Simulation summary

We ran r²SCAN+rVV10 on a free-standing (011) film of 8 cation layers cut from monoclinic (P21/c) Hf0.5Zr0.5O2 (Hf and Zr in alternate planes, with 3 NH3 taken up on each face per 38 Å² cell) (remark: not checked against measurements; sensitive to the arrangement of H) and found that its mean d(cation–NH₂) for NH₂ bonded to 1 cation on the face with lower E_vac is 2.18 Å, its mean Bader charge on NH₂ coordinated to 1 cation on the lower-vacuum-level side is -0.67 e, its mean d(cation–NH₃) for NH₃ bonded to 1 cation on the face with lower E_vac is 2.43 Å, its mean Bader charge on NH₃ coordinated to 1 cation on the lower-vacuum-level side is 0.02 e, its mean bond distance from O to its 3 nearest-neighbor cations at the surface where the vacuum level is lower is 2.11 Å and its average Bader charge of O bonded to 3 cations at the surface with the lower vacuum level is -1.31 e.